Q: What does r2SCAN+rVV10 give for CF$_4$ adsorbed on α-cristobalite SiO$_2$(101) with 4.9 F per nm² (adsorbed as the whole molecule, 0.61 per square nanometre)?
A: The min. nonbonded d(F···Si), F in adsorbate, Si in surface is 3.32 angstrom and the largest change in C-F bond length on adsorption is 0.010 angstrom.